Simulation summary

- [In(C4H5NO4)(H2O)4]⁺ cation in water, capped trigonal prismatic, singlet, ligand bound by 1 amine N and 2 carboxyl O; ligand, in any protonation state: iminodiacetate: ωB97M-V/SMD//B3LYP-D4 with no outer waters IAO partial charge of In 1.58 e, intrinsic atomic orbital charge on the iminodiacetate ligand -1.24 e, IAO charge per coordinated H2O (avg.) 0.16 e, most positive H atomic charge (IAO) 0.438 e
- aqueous [In(C4H5O6)(H2O)5]²⁺ ion, octahedral, singlet, ligand bound by 1 carboxyl O, protonated at alcohol O ×2 and carboxyl O; ligand, in any protonation state: L-tartrate: ωB97M-V/SMD//B3LYP-D4 with no outer waters IAO partial charge of In 1.69 e, intrinsic atomic orbital charge on the L-tartrate ligand -0.51 e, IAO charge per coordinated H2O (avg.) 0.16 e, most positive H atomic charge (IAO) 0.449 e
- [InF3(OH)(H2O)2]⁻ in aqueous solution, S = 0 state in an octahedral environment: ωB97M-V/SMD//B3LYP-D4 with no outer waters IAO partial charge of In 1.63 e, mean q_IAO per F ligand -0.75 e, IAO charge per coordinated H2O (avg.) 0.14 e, intrinsic atomic orbital (IAO) charge of the hydroxo ligand -0.66 e, most positive H atomic charge (IAO) 0.431 e
- aqueous-phase [In(C3H4N2)2(H2O)4]3+, octahedral, singlet, ligand bound by 2 ring N, protonated at ring N ×2; ligand, in any protonation state: imidazole: ωB97M-V/SMD//B3LYP-D4 with no outer waters IAO partial charge of In 1.62 e, mean intrinsic atomic orbital charge per imidazole ligand 0.33 e, IAO charge per coordinated H2O (avg.) 0.18 e, most positive H atomic charge (IAO) 0.443 e
- neutral complex [In(C6H6NO6)(H2O)3] in water, capped octahedral, singlet, ligand bound by 1 amine N and 3 carboxyl O; ligand, in any protonation state: nitrilotriacetate: ωB97M-V/SMD//B3LYP-D4 with no outer waters IAO partial charge of In 1.54 e, intrinsic atomic orbital charge on the nitrilotriacetate ligand -2.02 e, IAO charge per coordinated H2O (avg.) 0.16 e, most positive H atomic charge (IAO) 0.435 e